Computed values

| formula | space group | theory | remark | result |
|---|---|---|---|---|
| CoGa5O9(0001) surface | P-3 | r²SCAN | with the H2O split | energy of adsorption of H2O at a metal or metalloid ion site -1.20 eV; relative energy of adsorption ΔE_ad(H2O) − ΔE_ad(NH3) at a surface metal or metalloid ion 0.19 eV |
| Pt4Al | P4/m | GGA-PBEsol | - | heat of formation -0.54 eV/atom |
| Ba8Bi3AsSe2 | C2 | r²SCAN | - | density 5.84 g/cm3; formation energy with respect to competing phases 8 meV/atom; atomisation energy per atom 3.77 eV/atom |
| K3LaIrO6 | R-3c | r²SCANh | - | heat of formation -1.84 eV/atom |